First-principles data

According to PBEsol, a (100)-oriented AuCoGeSi surface [Pmn2_1] (film thickness 3.6 Å) has a DOS near EF (about ±0.2 eV) of 0.724 states/eV per atom.
According to PBEsol, a (100)-oriented VTiSi2 surface [Immm] (film thickness 5.1 Å) has a DOS near EF (about ±0.2 eV) of 0.753 states/eV per atom.
According to r2SCAN+rVV10, orthorhombic nickel germanide [Pnma] has a DOS near EF (about ±0.2 eV) of 0.304 states/eV per atom.
At the PBE level, the (11-20) surface of CoPtCu [P3m1] (5.3 Å film) shows a DOS near EF (about ±0.2 eV) of 1.004 states/eV per atom, a spin polarization near the Fermi level of -61.35 % and a maximum local spin moment of 1.933 μ_B.
At the PBE level, NiRuSi4 [P4/mmm] shows a DOS near EF (about ±0.2 eV) of 0.355 states/eV per atom, a Hill-averaged shear modulus GH of 44.40 GPa, a Young's modulus (Voigt–Reuss–Hill average) of 121.7 GPa, an elastic constant C11 of 201.7 GPa, an elastic constant C12 of 113.5 GPa and an elastic constant C13 of 145.3 GPa.
According to optB88-vdW, a (100)-oriented PtTiSi2 surface [Pmn2_1] (film thickness 4.0 Å) has a DOS near EF (about ±0.2 eV) of 0.637 states/eV per atom.
At the WC level, a (0001) film of Ni (about 8 Å thick) shows a DOS near EF (about ±0.2 eV) of 1.874 states/eV per atom, a spin polarization near the Fermi level of -82.37 % and a maximum local spin moment of 0.699 μ_B.
According to PBE, 1H-AlCaSi has a DOS near EF (about ±0.2 eV) of 0.352 states/eV per atom and an average vF of 6.464 10⁵ m/s.